Computed values

When a W adatom on Pd(100) is calculated with PBEsol (remark: the same calculation in r2SCAN+rVV10 missed its lab check on metal adatoms; one such structure, met by chance), the adsorption energy from the free atom, once it has entered or rearranged the surface is -9.426 eV.